First-principles data

Calculations on a free-standing 2D crystal of Ca$_{2}$HgBr$_{6}$ (C2/m) (3 monolayers) with HSE06+D3(BJ) yield a computed lowest direct bandgap of 3.191 eV.

Calculations on a neutral W vacancy in TiW2NbSe8 (P-6m2) (36-atom cell) with optB88-vdW yield a density of states within about 0.4 eV of the Fermi energy of 0.570 states/eV per atom.

Calculations on Ti$_\text{Sc}$ in YSc$_{2}$InN (P2/m) (1/12 substitution) with DFT-PBEsol yield a density of states within about 0.4 eV of the Fermi energy of 0.512 states/eV per atom.

With SOGGA11, we obtain for Ru$_\text{Ta}$ (site 1 of 3) in Ta$_{3}$Nb$_{2}$C$_{2}$N$_{3}$ (P3m1) (1/12 substitution) a density of states within about 0.4 eV of the Fermi energy of 0.341 states/eV per atom.

Calculations on a (010) slab of GdO$_{2}$ (C2/m) (5.8 Å thick film) with HISS yield a maximum site-projected spin moment of 6.928 μB.

Calculations on a (110) slab of Nb$_{2}$VW (Fm-3m) (9.0 Å thick film) with DFT-r2SCAN yield a mean nearest-neighbour (NN) spacing of 2.676 Å, a slab thickness d between the centres of the outermost atoms of 6.690 Å and a shortest nearest-neighbor distance of 2.645 Å.

With SCAN+rVV10, we obtain for neutral In$_\text{i}$ in ZrPdIn$_{2}$ (P4/mmm) (32-atom host supercell) a density of states within about 0.4 eV of the Fermi energy of 0.414 states/eV per atom.

With DFT-r2SCAN, we obtain for a (100) slab of Hg$_{2}$Zn$_{3}$Te$_{5}$ (I-4m2) (4.4 Å thick film) (remark: doubtful: it includes the strain energy of another functional's geometry) an E$_{surf}$ of 0.19 J/m^2.

With DFT-PBEsol, we obtain for Li_Au in TmNi4Au (F-43m) (1 out of 4) (remark: doubtful: the cells may be in different spin or electronic states, so their differences needn't come from the stated change) an energy of substitution of 0.18 eV.

With r2SCAN+SOC, we obtain for B$_\text{C}$ (next to 4 Nb) in ZrNb$_{2}$Si$_{2}$C$_{5}$ (P3m1) (1/20 substitution) a density of states within about 0.4 eV of the Fermi energy of 0.253 states/eV per atom.

Calculations on a free-standing 2D crystal of WSTe (R3m) (2 monolayers) with PBEsol+D3(BJ)+SOC yield a cleavage energy of 1.08 J/m^2.

With HISS, we obtain for a (100) slab of CsNaTe (P4/nmm) (13.1 Å thick film) an ionisation energy of 4.40 eV.

Calculations on Be$_{3}$CuS$_{4}$ (P-43m) with GAM yield a formation enthalpy of -0.30 eV/atom.

With DFT-r2SCAN, we obtain for a neutral Ga vacancy (site 1 of 2) in MnGa2O4 (I-4) (35-atom cell, from the pure elements) an E$_{form}$ of 5.93 eV.

Calculations on a (110) slab of CrIr (P4/mmm) (9.3 Å thick film) with PET-OMat-S (machine-learned potential) yield an E$_{surf}$ of 2.92 J/m^2.

Calculations on Rh$_{8}$PbGe$_{5}$Si$_{2}$ (P1) (close dopant pair) with DFT-PBEsol (remark: doubtful: the reference from which the result counts may be unsound) yield a binding energy E$_{b}$ of the defect pair (negative for attraction) of -0.075 eV.